trigonal Cd2Zn4S3Se3 (space group P3m1), neutral Zn_i, 48-atom cell, μi = μi(pure element) / r2SCAN+D4 (remark: doubtful: it includes the strain energy of another functional's geometry) / E_form: 2.34 eV
cubic Pd7Cu (space group Fm-3m), neutral Va_Pd (next to 2 Cu and 10 Pd), 32 atoms/cell / r²SCAN / average outward breathing displacement of the defect's nearest neighbours: -0.048 Å / maximum atomic displacement in the host lattice: 0.064 Å
orthorhombic NbMoSiGe3 (space group Amm2) / r²SCAN / electronic density of states near the Fermi level (within about 0.4 eV): 0.298 states/eV per atom
CaMgPt2Al, (100)-oriented film, ~10 Å thick / GGA-PBEsol / work function Φ: 3.77 eV